Y2CdS4 thiospinel by optB88-vdW → CBM effective mass 0.22 m0
ordered Sn0.5Si0.5O2 in Cmmm, No. 65, pressure: 6 GPa by DFT (PBE) → CBM effective mass 0.27 m0
BiAsSe2Te in R3m, No. 160 by PBE+D3(BJ) → CBM effective mass 0.12 m0
Hf2LaNaO6 in I-42m, No. 121 by rev-vdW-DF2 → CBM effective mass 1.51 m0
Zn6S5Se in P3m1, No. 156, +1.5% equibiaxial strain in (0001) by DFT (PBEsol) → CBM effective mass 0.15 m0
ordered Ti0.5Zr0.5O2 in R-3m, No. 166, pressure: 6 GPa by DFT (PBE) → CBM effective mass 0.96 m0
Al3GaZn6O12 in Cm, No. 8 by DFT (r2SCAN) → CBM effective mass 0.29 m0
ordered AlP0.875As0.125 in Cm, No. 8, +2% (010) biaxial strain, out-of-plane dimension fixed by GLLB-SC (remark: doubtful) → CBM effective mass 0.23 m0
hawleyite (CdS) by TPSS → CBM effective mass 0.13 m0 [expt.: CdS (P63mc): electron mass 0.2 m_e (300 K)]
TiHf2O6 in P-3m1, No. 164 by DFT (PBE) → CBM effective mass 1.97 m0
ordered Mg0.5Zn0.5O in R-3m, No. 166, +1.5% equibiaxial strain in (0001) by DFT (PBEsol) → CBM effective mass 0.25 m0
Cs2Ge2Cl5Br in Cmmm, No. 65 by DFT (LDA) → CBM effective mass 0.10 m0
Al3GaIn2P6 in P-4m2, No. 115, -1% equibiaxial strain in (110) by optB88-vdW (remark: doubtful) → CBM effective mass 0.31 m0
C11Si in Cm, No. 8 by DFT (PBEsol) → CBM effective mass 0.62 m0
NbPO5 in P4/nmm, No. 129, [001]–[100] shear strain: +2.25% by DFT (PBE) → CBM effective mass 1.69 m0
BiTeI, sheet by DFT (PBEsol) → CBM effective mass 0.17 m0
Cd3SeTe2 in Imm2, No. 44, +1.5% (010) biaxial strain, out-of-plane dimension fixed by WC → CBM effective mass 0.05 m0
SnSi5Ge6 in P-4m2, +2.25% shear strain between [110] and [001] by GFN1-xTB (tight binding) (remark: doubtful: the gap is so narrow that the bands may be inverted) → CBM effective mass 0.36 m0
SnTiBa2O6 in P4/mmm, No. 123, uniaxial strain ε = -1% along [001] by DFT (PBEsol) → CBM effective mass 0.39 m0
NbTaLi2O6 in R3, No. 146 by LAK (remark: doubtful) → CBM effective mass 1.36 m0
Si2P2O in Cmc21, +2% biaxial strain in the (001) plane, other dimensions held by DFT (PBE) → CBM effective mass 0.49 m0
In2YAlN4 in Cm by RPBE → CBM effective mass 0.15 m0
HgPbTe2 in P3m1, No. 156 by DFT (LDA) (remark: doubtful: the gap is so narrow that the bands may be inverted) → CBM effective mass 0.26 m0
Bi2InGaO6 in P-6m2 by rSCAN → CBM effective mass 0.42 m0
HfLaNO2 in Pmma, No. 51 by mBJ → CBM effective mass 2.00 m0
wurtzite CuCl in P6_3mc, No. 186, uniaxial strain ε = +1.6% along [1-100] by DFT (LDA) → CBM effective mass 0.18 m0 [expt.: unstrained CuCl (phase not stated): electron mass 0.43 m_e (weighted average over directions)]
TiO2(B) in C2/m, +3.6% uniaxial strain along [001] by AM05 → CBM effective mass 1.69 m0 [expt.: unstrained TiO2 (anatase, I41/amd): electron mass 1 m_e (single crystal)]
In2O3 in P3_121, No. 152, +1% (11-20) biaxial strain, out-of-plane dimension fixed by RPBE → CBM effective mass 0.13 m0 [expt.: unstrained In2O3 (Ia-3): electron mass 0.3 m_e (crystalline)]
Cs2LiSbI6 in Fm-3m, -1.5% biaxial strain in the (001) plane by PBE+D4 → CBM effective mass 0.33 m0
In2YLaO6 in P3m1, No. 156, pressure: 9 GPa by DFT (PBEsol) → CBM effective mass 0.33 m0
c-Zr3N4 in I-43d by GLLB-SC → CBM effective mass 0.42 m0
CaPbHf2O6 in Amm2 by DFT (r2SCAN) → CBM effective mass 0.77 m0